Calculated properties

Crystal & Symmetry & Method & Result \\
\hline
rhombohedral MgTiN$_2$ & R$\bar{3}$m, #166 & DFT (r2SCAN) & interband spacing to the next-higher band at the electron band edge 2.46 eV; minimum splitting between the top two valence bands near the VBM 0.00 eV; effective hole mass m$_h$* along the direction of smallest mass 0.35 m₀; highest hole effective mass in any crystal direction 2.19 m₀; magnitude of the exchange splitting of the valence band edge 0.00 eV; splitting between the top two valence bands at the VBM 0.00 eV \\
tetragonal Cu$_2$AlBSe$_4$ & I$\bar{4}$, #82 & DFT (r2SCAN) & interband spacing to the next-higher band at the electron band edge 0.11 eV; minimum splitting between the top two valence bands near the VBM 0.09 eV; effective hole mass m$_h$* along the direction of smallest mass 0.69 m₀; highest hole effective mass in any crystal direction 1.02 m₀; magnitude of the exchange splitting of the valence band edge 0.00 eV; splitting between the top two valence bands at the VBM 0.16 eV \\
Cu2MgSiSeS3 & Pmn21 & DFT (r2SCAN) & interband spacing to the next-higher band at the electron band edge 0.56 eV; minimum splitting between the top two valence bands near the VBM 0.07 eV; effective hole mass m$_h$* along the direction of smallest mass 0.63 m₀; highest hole effective mass in any crystal direction 8.20 m₀; magnitude of the exchange splitting of the valence band edge 0.00 eV; splitting between the top two valence bands at the VBM 0.36 eV \\
Ag2GaAlO4 & P-3m1 & DFT (r2SCAN) & interband spacing to the next-higher band at the electron band edge 2.04 eV; minimum splitting between the top two valence bands near the VBM 0.00 eV; effective hole mass m$_h$* along the direction of smallest mass 1.82 m₀; highest hole effective mass in any crystal direction 3.20 m₀; magnitude of the exchange splitting of the valence band edge 0.00 eV; splitting between the top two valence bands at the VBM 0.39 eV \\
orthorhombic CoC$_2$N$_4$H$_2$ & Pnnm, #58 & r2SCAN+rVV10 & interband spacing to the next-higher band at the electron band edge 0.38 eV; minimum splitting between the top two valence bands near the VBM 0.00 eV; effective hole mass m$_h$* along the direction of smallest mass 2.88 m₀; highest hole effective mass in any crystal direction 4.69 m₀; magnitude of the exchange splitting of the valence band edge 0.22 eV; splitting between the top two valence bands at the VBM 0.63 eV \\
trigonal ordered Mg$_{0.2}$Cd$_{0.8}$O & P3m1, #156 & DFT (r2SCAN) & interband spacing to the next-higher band at the electron band edge 0.72 eV; minimum splitting between the top two valence bands near the VBM 0.00 eV; effective hole mass m$_h$* along the direction of smallest mass 1.48 m₀; magnitude of the exchange splitting of the valence band edge 0.00 eV; splitting between the top two valence bands at the VBM 0.00 eV \\
orthorhombic Ba$_2$Lu$_2$O$_5$ & Pbam, #55 & DFT (r2SCAN) & interband spacing to the next-higher band at the electron band edge 0.38 eV; minimum splitting between the top two valence bands near the VBM 0.00 eV; effective hole mass m$_h$* along the direction of smallest mass 5.34 m₀; highest hole effective mass in any crystal direction 7.94 m₀; magnitude of the exchange splitting of the valence band edge 0.00 eV; splitting between the top two valence bands at the VBM 0.11 eV \\
beta-Li$_2$BeSiO$_4$ & - & r2SCAN+rVV10 & interband spacing to the next-higher band at the electron band edge 2.66 eV; minimum splitting between the top two valence bands near the VBM 0.00 eV; effective hole mass m$_h$* along the direction of smallest mass 1.89 m₀; highest hole effective mass in any crystal direction 7.59 m₀; magnitude of the exchange splitting of the valence band edge 0.00 eV; splitting between the top two valence bands at the VBM 0.08 eV \\